Task: estimate the HSE06 (relaxed in HSE06) result for low-density a-InGaZnO4 (4.75 g/cm³) with interstitial O (remark: a learned potential made the glass; not checked against measurements, and a related check on crystals missed).
Answer: standard deviation of the (0/-2) charge transition level over sites 0.19 eV, standard deviation of the (0/-1) charge transition level over sites 0.32 eV, standard deviation over sites of the (0/-2) transition level above the valence band maximum 0.24 eV, standard deviation over sites of the (0/-1) transition level above the valence band maximum 0.35 eV, standard deviation of the (-1/-2) charge transition level over sites 0.28 eV and standard deviation over sites of the (-1/-2) transition level above the valence band maximum 0.31 eV